DFT results

Crystal & Case & Functional & Remark & ²⁷Al quadrupolar coupling constant [MHz] & EFG asymmetry parameter η & Local spin population from Voronoi analysis [electrons] & s-orbital spin population in the atom's PAW sphere [electrons] & Spin-up minus spin-down p occupation in the atom's PAW sphere [electrons] & Integrated d spin density inside the atomic PAW sphere [electrons] \\
\hline
AlN & H$_{i}$–B$_{Al}$ pair, charge 0, spin 1/2, about Cs symmetry, nucleus: Al with 4 N at 1.88 to 1.92 Å and 1 B at 2.46 Å, 2.46 Å from the atom with the most spin, mean of 2 alike & HSE & this charge is never the stable one & -2.20 & 0.72 & 0.059 & -0.001 & 0.007 & 0.013 \\